{"compound": "SiP₂O₇ (silicon pyrophosphate)", "space_group": "R3̄", "method": "derived from diffusion Monte Carlo on cohesion (with LDA's fixed nodes) and from the RPA on formation and cohesion (on r2SCAN's orbitals)", "amount by which the random phase approximation underestimates the cohesive energy [eV atom⁻¹]": 0.31}
{"compound": "CaAlO(AsO₄)", "space_group": "C2/c", "method": "derived from diffusion Monte Carlo on cohesion (with LDA's fixed nodes) and from the RPA on formation and cohesion (on r2SCAN's orbitals)", "amount by which the random phase approximation underestimates the cohesive energy [eV atom⁻¹]": 0.26}